CsCe2S6 in Amm2 by r2SCAN+rVV10 -> volume 27.9 Å³ per atom
Ti6IrGa5 in #71 by r²SCAN -> volume 15.3 Å³ per atom